Computed values

| compound | space group | method | V/N [A^3/atom] |
|---|---|---|---|
| yttrium iridium oxide (Y2IrO6) | No. 150 | r²SCAN | 13.5 |
| Ni3(O2)4 | R-3 | r²SCAN | 9.1 |
| hafnium tungsten nitride (HfW2N) | No. 129 | r²SCAN | 13.9 |
| Ni2V4O9 | P-3c1 | r²SCAN | 9.7 |
| MgHg2Cd2Te5 | C2 | r²SCAN | 35.0 |
| MnFeCo2 intermetallic | No. 225 | r²SCAN | 11.5 |
| Ag2CuSbO4 | No. 1 | r²SCAN | 14.5 |
| Ag5Hg intermetallic | No. 65 | r2SCAN+rVV10 | 17.6 |